First-principles data

formula  symmetry  system  functional  remark  result
monoclinic HfO2  -  Hf-site Ti complexed with O-site F, on the O site with 3 Hf neighbours at a mean 2.08 Å, net spin 0 μB at charge +1 and 1 μB at charge 0, in a metastable form at charge 0  HSE06 + one-dimensional multiphonon theory  other routes probably dominate; depends on where the coupling is taken; such values missed their lab check badly, and real capture can be far faster  σn (direct multiphonon, 300 K, q = +1) 1.7e-16 cm²; σn (direct multiphonon, 150 K, q = +1) 1.2e-16 cm²; σn (direct multiphonon, 450 K, q = +1) 3.8e-16 cm²; electron trapping coefficient at 300 K via direct multiphonon emission, trap charge state +1 prior to capture 1.6e-09 cm³/s; activation energy of the electron capture cross-section near 300 K, charge state +1 0.04 eV
GaN  -  missing N atom complexed with N-site As, net spin 1 μB at charge 0 and 0 μB at charge -1  HISS + one-dimensional multiphonon theory with HSE06 coupling  such values missed their lab check badly, and real capture can be far faster  σn (direct multiphonon, 300 K, q = 0) 1.7e-15 cm²
β-Si3N4  P6_3/m  missing N atom complexed with Si-site C, on the N site with 3 Si neighbours at a mean 1.74 Å, net spin 0 μB at charge -1 and 1 μB at charge -2, in a metastable form at charge -1  HSE06 + one-dimensional multiphonon theory  depends on where the coupling is taken; such values missed their lab check badly, and real capture can be far faster  σn (direct multiphonon, 300 K, q = -1) 2.2e-20 cm²; σn (direct multiphonon, 150 K, q = -1) 2.6e-21 cm²; σn (direct multiphonon, 450 K, q = -1) 7.9e-20 cm²; electron trapping coefficient at 300 K via direct multiphonon emission, trap charge state -1 prior to capture 3e-13 cm³/s; activation energy of the electron capture cross-section near 300 K, charge state -1 0.08 eV
bixbyite In2O3  Ia-3  F interstitial complexed with a missing In atom, on the In site with 6 O neighbours at a mean 2.19 Å, net spin 2 μB at charge 0 and 1 μB at charge -1  HISS + one-dimensional multiphonon theory with HSE06 coupling  the same atoms are lower as another defect; one charge is never the lowest (negative U); from an extrapolated curve; other routes probably dominate; such values missed their lab check badly, and real capture can be far faster  σn (direct multiphonon, 300 K, q = 0) 5.9e-18 cm²
diamond cubic Si  Fd-3m  Sb on Si's site next to Te on Si's site, net spin 1 μB at charge +2 and 0 μB at charge +1  HISS + one-dimensional multiphonon theory with HSE06 coupling  it has rearranged away from the named sites; the pair isn't bound at some charges; one vibration describes it poorly; such values missed their lab check badly, and real capture can be far faster  direct nonradiative multiphonon hole capture cross section at T = 300 K, initial charge state +1 1.4e-16 cm²
4H-SiC  P6_3mc  Ru interstitial, net spin 1 μB at charge +1 and 0 μB at charge 0, in a metastable form at charge +1  r2SCAN + one-dimensional multiphonon theory with HSE06 coupling  one charge is never the lowest (negative U); other routes probably dominate; such values missed their lab check badly, and real capture can be far faster  σn (direct multiphonon, 300 K, q = +1) 1.4e-18 cm²
monoclinic Ga2O3  -  missing O atom complexed with Ga-site Ca, on the Ga site with 6 O neighbours at a mean 2.00 Å and the O site with 3 Ga neighbours at a mean 1.87 Å, net spin 1 μB at charge 0 and 0 μB at charge -1, in a metastable form at charge 0  DD-r2SCAN + one-dimensional multiphonon theory with HSE06 coupling  one charge is never the lowest (negative U); such values missed their lab check badly, and real capture can be far faster  σn (direct multiphonon, 300 K, q = 0) 2.8e-15 cm²
α-quartz SiO2  P3221  F on O's site next to S on O's site, net spin 1 μB at charge 0 and 0 μB at charge -1, in a metastable form at charge -1  r2SCAN + one-dimensional multiphonon theory with HSE06 coupling  one charge is never the lowest (negative U); one vibration describes it poorly; near or past the s-wave limit, so it only shows fast capture; depends on where the coupling is taken; such values missed their lab check badly, and real capture can be far faster  σn (direct multiphonon, 300 K, q = 0) 4.2e-13 cm²
α-Al2O3  R-3c  Al-site Au, net spin 1 μB at charge -1 and 0 μB at charge -2  r2SCAN + one-dimensional multiphonon theory with HSE06 coupling  the carrier changes its orbital on the way; such values missed their lab check badly, and real capture can be far faster  σn (direct multiphonon, 300 K, q = -1) 3.7e-23 cm²
InGaZnO4  P2/m  N on O's site next to Si on Ga's site, with its cations ordered, on the O site with 2 Ga + 2 Zn neighbours at a mean 2.03 Å, net spin 1 μB at charge +1 and 0 μB at charge 0  r2SCAN + one-dimensional multiphonon theory with HSE06 coupling  near or past the s-wave limit, so it only shows fast capture; such values missed their lab check badly, and real capture can be far faster  direct nonradiative multiphonon hole capture cross section at T = 300 K, initial charge state 0 2.9e-14 cm²
baddeleyite (ZrO2)  -  Zr-site vanadium, net spin 1 μB at charge +2 and 0 μB at charge +1  DD-r2SCAN + one-dimensional multiphonon theory with HSE06 coupling  the same atoms are lower as another defect; the host also self-traps holes; from an extrapolated curve; such values missed their lab check badly, and real capture can be far faster  direct nonradiative multiphonon hole capture cross section at T = 300 K, initial charge state +1 7.3e-18 cm²
zinc-blende GaP  F-43m  Sb on Ga's site, net spin 0 μB at charge +2 and 1 μB at charge +1  HSE06 + one-dimensional multiphonon theory  from an extrapolated curve; other routes probably dominate; such values missed their lab check badly, and real capture can be far faster  σn (direct multiphonon, 300 K, q = +2) 1.7e-23 cm²; σn (direct multiphonon, 450 K, q = +2) 5.6e-22 cm²; electron trapping coefficient at 300 K via direct multiphonon emission, trap charge state +2 prior to capture 3.1e-16 cm³/s; activation energy of the electron capture cross-section near 300 K, charge state +2 0.21 eV
zinc-blende GaAs  F-43m  Ir on Ga's site, net spin 0 μB at charge +2 and 1 μB at charge +1  r2SCAN + one-dimensional multiphonon theory with HSE06 coupling  such values missed their lab check badly, and real capture can be far faster  direct nonradiative multiphonon hole capture cross section at T = 300 K, initial charge state +1 5.2e-16 cm²